Q: What does DFT-r2SCAN give for Cu4 Rh1 Sc1 (space group F4̄3m, #216)?
A: The optical absorption per unit volume of a small spherical particle in water between 400 and 700 nm is 15 μm²/μm³ and the optical absorption per unit volume of a small spherical particle in water between 700 and 1350 nm is 3.7 μm²/μm³.

Task: estimate the DFT-r2SCAN result for Co1 Ir2 Ru1 (space group I4/mmm, #139).
Answer: optical absorption per unit volume of a small spherical particle in water between 400 and 700 nm 6.5 μm²/μm³ and optical absorption per unit volume of a small spherical particle in water between 700 and 1350 nm 2.4 μm²/μm³

Task: estimate the DFT-r2SCAN result for Ag2 Ba3 Ga9 (space group Immm, #71).
Answer: optical absorption per unit volume of a small spherical particle in water between 400 and 700 nm 13 μm²/μm³ and optical absorption per unit volume of a small spherical particle in water between 700 and 1350 nm 4.6 μm²/μm³

Q: What does DFT-r2SCAN give for In2 Pd3 Ti2 (space group R3̄m, #166)?
A: The optical absorption per unit volume of a small spherical particle in water between 400 and 700 nm is 13 μm²/μm³ and the optical absorption per unit volume of a small spherical particle in water between 700 and 1350 nm is 4.8 μm²/μm³.

Task: estimate the DFT-r2SCAN result for ordered PdSn₀.₂₅Ge₀.₇₅ (space group Pm, #6).
Answer: optical absorption per unit volume of a small spherical particle in water between 400 and 700 nm 14 μm²/μm³ and optical absorption per unit volume of a small spherical particle in water between 700 and 1350 nm 5.3 μm²/μm³

Q: What does r2SCAN+rVV10 give for Cu1 Nb2 Te4 (space group P3m1, #156)?
A: The optical absorption per unit volume of a small spherical particle in water between 400 and 700 nm is 8.8 μm²/μm³ and the optical absorption per unit volume of a small spherical particle in water between 700 and 1350 nm is 1.8 μm²/μm³.

Task: estimate the DFT-r2SCAN result for Co1 Sc2 Zr1 (space group P4/mmm, #123).
Answer: optical absorption per unit volume of a small spherical particle in water between 400 and 700 nm 15 μm²/μm³ and optical absorption per unit volume of a small spherical particle in water between 700 and 1350 nm 5.6 μm²/μm³

Q: What does DFT-r2SCAN give for Ag6 Al3 Ga2 (space group R3̄m, #166)?
A: The optical absorption per unit volume of a small spherical particle in water between 400 and 700 nm is 9.6 μm²/μm³ and the optical absorption per unit volume of a small spherical particle in water between 700 and 1350 nm is 2.4 μm²/μm³.